C6H6(ad) → cyclo-CCHCHCHCHCH(ad) + H(ad) on ruthenium (10-15) was studied in r2SCAN+rVV10//rev-vdW-DF2 (remark: the same calculation in rev-vdW-DF2 missed its lab check), where its forward barrier E_a,fwd, referenced to the adsorbed reactant equals 0.34 eV and its transition-state energy referenced to the vapor-phase reactant equals -2.54 eV.

the reaction CH3CHC* → CH2CHC* + H* on Mo(321) was studied in RPBE//rev-vdW-DF2, where its forward barrier E_a,fwd, referenced to the adsorbed reactant equals 0.19 eV.